Calculations on the reaction H2(g) + Cl* → H* + HCl(g) (exchange with a surface group; the two bonds swap partners) at a surface Si atom at a step's edge on otherwise H-covered 4H-SiC(000-1) with bilayer steps (a neighbouring Si bears H, 2.62 nm² cell) with ωB97M-V//r2SCAN+rVV10 (remark: not checked against measurements) yield a surface reaction barrier from the adsorbed reactant, E_act of 2.68 eV, an ETS − E(separated reactants) of 2.63 eV and an Ea,rev (from adsorbed products) of 1.87 eV.

With rev-vdW-DF2//r2SCAN+rVV10, we obtain for the reaction HCOOH → O2CH* + H* (by O-H scission, with the H going to the surface's N) on bare TiN(100) surface (in-plane cell area 1.16 nm²) (remark: r2SCAN+rVV10 missed its lab check on barriers) an ETS − EIS, with the adsorbed state as initial state (IS) of 0.01 eV and an energy of the transition state with respect to the separated reactants of -1.00 eV.

With HSE06-D3(BJ)//r2SCAN+rVV10, we obtain for the reaction [C2H3O2]* + Mo(C6H6)2 → [C2H3O2]Mo(C6H6)* + C6H6 at a full inhibitor layer of acetic acid (bound by AcOH + OH* → C2H3O2* + H2O; 5.4 per nm²), less one molecule per cell, on a-Al2O3 with a surface OH coverage of 7.2 per nm² (in-plane cell area 1.11 nm²) (remark: not checked against measurements; a lower path may exist; from a constrained structure, not a true saddle; one patch of a glass that a learned potential made; the constraint may raise the top; the reference layer relaxed to a lower form; the slab has a lower form; the true top may be higher) an ETS − EIS, with the adsorbed state as initial state (IS) of 2.62 eV.

With RPBE//r2SCAN+rVV10, we obtain for the etch step (*Ge)GeF3 + HCl(g) → *GeH + GeClF3(g) (HCl breaking the last Ge-Ge back bond; once the site has reacted with 2 HF) on Ge(100)-(2×1), with one H on each dimer atom (1.28 nm² cell) (remark: r2SCAN+rVV10 missed its lab check on barriers; other bonds change too) an E(TS) − E(adsorbed reactants) of 1.93 eV and an energy of the transition state with respect to the infinitely separated reactants of 1.94 eV.

With r2SCAN+rVV10, we obtain for the reaction C3H7ClSi* → C3H7* + ClSi* at a full inhibitor layer of trichloro(propyl)silane (bound by Si(nPr)Cl3 → SiC3H7Cl* + 2 Cl*; 1.3 per nm²) on bare Ru(0001) (1.57 nm² cell) (remark: this method missed its lab check on layers' densities and losses; a higher saddle may lie on the way; an unconfirmed saddle) a reaction barrier of 0.76 eV.

Calculations on the etch step (*Si)2(*SiH)SiH + HCl(g) → (*Si)2(*SiH)SiCl + H2(g) (HCl replacing H) on dimer-reconstructed Si(100)-(2×1) surface with each dimer atom capped by one H (1.18 nm² slab cell) with r2SCAN+rVV10 (remark: this method missed its lab check on barriers) yield a forward activation barrier starting from the adsorbed reactant of 1.22 eV, an ETS − E_separated reactants of 1.06 eV, a reverse activation barrier relative to the adsorbed products of 1.94 eV and an overall barrier including desorption (largest rise from any state to a later one) of 1.22 eV.

Calculations on the etch step (*O)2SiF2 + HBr(g) → (*O)SiBrF2 + *OH (HBr breaking the Si-O back bond) on α-quartz SiO2(0001) with 9.7 geminal silanols per nm² (1.44 nm² cell) with rev-vdW-DF2//r2SCAN+rVV10 (remark: r2SCAN+rVV10 missed its lab check on barriers) yield an E(TS) − E(adsorbed reactants) of 1.73 eV, an energy of the transition state with respect to the infinitely separated reactants of 1.24 eV and an Ea,rev of 0.56 eV.

With rev-vdW-DF2//r2SCAN+rVV10, we obtain for the etch step (*N)3Si(NH2) + H2O(g) → (*N)3Si(OH) + NH3(g) (H2O replacing NH2) on a-Si3N4 (NH2 areal density = 4.3 nm⁻², NH areal density = 4.3 nm⁻²) (Si center with Si-N distances of 1.72, 1.75, 1.77 and 1.77 Å before reaction, 1.72 Å bond cleaved, 1.16 nm² simulation cell) (remark: r2SCAN+rVV10 missed its lab check on barriers; its edge-sharing tetrahedra may be unusually reactive; one patch of a glass that a learned potential made; one site of one small amorphous model; the surface is metastable, as it has a lower form) an E(TS) − E(adsorbed reactants) of 1.46 eV, an energy of the transition state with respect to the infinitely separated reactants of 0.77 eV and an Ea,rev (from adsorbed products) of 1.51 eV.

With RPBE//r2SCAN+rVV10, we obtain for the etch step (*Ge)2(*SiH)GeF + HF(g) → (*Ge)2GeF2 + *SiH2 (HF breaking the Ge-Si dimer bond) on (100)-(2×1) Si0.5Ge0.5 with one H on each dimer atom (1.22 nm² slab cell) (remark: r2SCAN+rVV10 missed its lab check on barriers; one random arrangement of the alloy) a forward activation barrier starting from the adsorbed reactant of 1.50 eV, an ETS − E_separated reactants of 1.33 eV and a reverse reaction barrier of 1.61 eV.

With optB88-vdW//r2SCAN+rVV10, we obtain for the reaction PhPO3H2 → C6H6O3P* + H* (by O-H scission; PhPO3H2 = phenylphosphonic acid) on clean Cu(111) surface (in-plane cell area 0.88 nm²) (remark: r2SCAN+rVV10 missed its lab check on barriers) an ETS − EIS, with the adsorbed state as initial state (IS) of 0.60 eV and an energy of the transition state with respect to the separated reactants of -0.62 eV.

Calculations on the ligand transfer O* + Hacac → O-H* + acac*, which hands acac to a top Cu atom (originally bonded to 1 O) on bare Cu2O(111) surface (1.24 nm² slab cell) with rev-vdW-DF2//r2SCAN+rVV10 (remark: not checked against measurements) yield a forward activation barrier starting from the adsorbed reactant of 0.07 eV, an ETS − E_separated reactants of -1.18 eV and a reverse reaction barrier of -0.01 eV.

Calculations on the reaction OH* + toluidine → C7H8N* + H2O (toluidine = p-toluidine) on a-HfO2 with a surface OH coverage of 6.7 per nm² (in-plane cell area 1.19 nm²) with HSE06-D3(BJ)//r2SCAN+rVV10 (remark: r2SCAN+rVV10 missed its lab check on barriers; one patch of a glass that a learned potential made) yield an ETS − EIS, with the adsorbed state as initial state (IS) of 1.14 eV and an energy of the transition state with respect to the separated reactants of -0.56 eV.